| crystal | symmetry | functional | result |
|---|---|---|---|
| Nb2 Si1 | I4/mcm | r2SCAN | mean atomic volume 16.3 A^3/atom |
| Hf2N2Te | Immm | r2SCAN | C44 20.1 GPa; C55 62.0 GPa; C66 115 GPa |